Calculated properties

Formula	Symmetry	System	Functional	Energy of cleavage [J/m2]
carbon	#166	2D slab, 2 layers	PBE+D2	0.38
Mo2ReS5Se	#8	2D slab, 2 layers	PBE+D3(BJ)	0.59
bismuth telluride	#166	2D slab, 2 layers	MACE-MPA-0+D3(BJ) (machine-learned potential)	0.48
1T-PtSSe	-	2D slab, 2 layers	PBE+D3(BJ)	0.71
beta-GaSe	P63/mmc	sheet, 4 layers	MACE-MPA-0+D3(BJ) (machine-learned potential)	0.34
gallium(II) sulfide	#186	2D slab, 2 layers	MACE-MPA-0+D3(BJ) (machine-learned potential)	0.32
W2Se3Te	Pmc21	sheet, 2 layers	PBE+D3(BJ)	0.61
2H-tungsten disulfide	#194	2D slab, 2 layers	DFT (LDA)	0.20
boron nitride	#187	2D slab, 1 layer	DFT (LDA)	0.34
PtSSe3Sn	#6	2D slab, 2 layers	vdW-DF-cx	0.41
Cl6GaTi	#146	2D slab, 1 layer	rVV10	0.24
3R-molybdenum diselenide	-	2D slab, 3 layers	optB88-vdW	0.43